[harmonic transition-state theory on optB88-vdW//rev-vdW-DF2] conversion of Rh(acac)3 adsorbed on Rh(211) to surface-bound Rh(CH3C(O)CHC(CH2)O)(acac)2 plus one hydrogen adatom, acac: acetylacetonate (remark: the same calculation in rev-vdW-DF2 missed its lab check on barriers): log10 of the rate constant of the forward reaction in s⁻¹ at 200 °C = 7.0, log10 of the rate constant of the forward reaction in s⁻¹ at 300 °C = 7.8, log10 of the rate constant of the forward reaction in s⁻¹ at 400 °C = 8.3, log10 k_b (s⁻¹ per site, unit coverages) at 300 °C = -7.6, reactive sticking coefficient at 300 °C (log10) = 0.0
[LC-ωPBE-D3(BJ)/SMD//B3LYP-D4] the aqueous oxidation of the Ge-H bond of GeH(GeH3)2-H (a cluster model of germanium) by H2O2 with F⁻, 3 further explicit waters, etchant at 1 mol/L, its parts already together, one-step oxidation (remark: this method missed its lab check): ΔG(separated reactants → reactant complex) at 25 °C = 18.3 kJ mol⁻¹, Gibbs energy of the transition state relative to the separated reactants (Ge-O forms, H-O forms, Ge-H breaks, O-O breaks and H transfer, 25 °C) = 184.4 kJ/mol, G_rel of the product complex (25 °C, reference: infinitely separated reactants) = -333.9 kJ mol⁻¹